Computed values

InLa2Se4Cl in Pmc21, orthorhombic was studied in DFT-HSE06, where its calculated least direct gap equals 1.65 eV.
ZrMoI2Cl5 in P2/c was studied in r²SCAN+U, where its formation energy equals -1.47 eV/atom.
Within DFT-r2SCAN, Ag2CsF7 in Cmce, orthorhombic is found to have a volume of 16.4 Å³/atom.
CrAgK2Te2 in Pccm, orthorhombic was studied in DFT-r2SCAN, where its density equals 4.53 g/cm³, its energy above competing phases equals 91 meV/atom and its cohesive energy equals 2.78 eV/atom.
SnCdSr2 in Fm-3m, cubic was studied in DFT-r2SCAN, where its volume equals 32.9 Å³/atom.
Within DFT-r2SCAN, RhSrO3 in Pm-3m, cubic is found to have a formation energy of -1.76 eV/atom.
Within DFT-PBE, Re2Cr3 in I4/mmm, tetragonal is found to have a volume of 13.0 Å³/atom.
Ga2CaP2 in P63/mmc, hexagonal was studied in DFT-r2SCAN, where its net magnetic moment equals 0.00 μB/atom.
Pd2Mn in Pnma, orthorhombic was studied in DFT-r2SCAN, where its formation energy equals -0.45 eV/atom.
Within DFT-r2SCAN, RhLaSi3 in I4mm, tetragonal is found to have a volume of 18.0 Å³/atom.
Hg3Li2S4 in C2/m, monoclinic was studied in r²SCAN+rVV10, where its net magnetic moment equals 0.00 μB/atom.
Within r²SCAN+rVV10, Rh2FeO5H in P-3m1, trigonal is found to have a density of 6.35 g/cm³, an energy above competing phases of 60 meV/atom and a cohesive energy of 4.84 eV/atom.
Within r²SCAN+rVV10, Hg4AsI5 in Cmce, orthorhombic is found to have a density of 6.94 g/cm³, an energy above competing phases of -12 meV/atom and a cohesive energy of 1.62 eV/atom.
Within PBEsol+DMFT at 600 K with a fixed double counting, CoMnSmSi2 in I-4m2, tetragonal (double counting: fixed, kelvin: 600) (remark: 4f levels left out) is found to have a magnetic ions' share of the states at the poorer edge of the gap by DMFT, taken as 0 if there is no gap or a wide band sets it of 0.0 %.
Within DFT-r2SCAN, Sn3Ni2Y12 in I4/mmm, tetragonal is found to have a density of 5.42 g/cm³, an energy above competing phases of 84 meV/atom, a cohesive energy of 4.45 eV/atom and a states at Fermi level of 0.70 per eV per atom.
FeCuBaSe3 in Ama2, orthorhombic was studied in DFT-r2SCAN, where its volume equals 25.1 Å³/atom.